Q: What does HSE06 give for the Y-O pair (Y_Al–O_i) in α-Al2O3 (space group #167) (charge -1, spin 1/2, about C1 symmetry, nucleus: Al with 6 O at 1.84 to 2.04 Å, 1.9 Å from the atom with the most spin) (remark: this charge is never the stable one; the isotropic part lacks core polarization)?
A: The isotropic ²⁷Al hyperfine coupling a is -11.8 MHz and the axial ²⁷Al hyperfine coupling b (A∥ = a + 2b) is 0.75 MHz.

Task: estimate the HSE06 result for the Zr-Zr pair (Zr_Al–Zr_Al) in 2H-AlN (charge +1, spin 1/2, about Cs symmetry, nucleus: Al with 4 N at 1.85 to 1.90 Å, 3.25 Å from the atom with the most spin) (remark: the isotropic part lacks core polarization).
Answer: isotropic ²⁷Al hyperfine coupling a 10.2 MHz and axial ²⁷Al hyperfine coupling b (A∥ = a + 2b) 0.88 MHz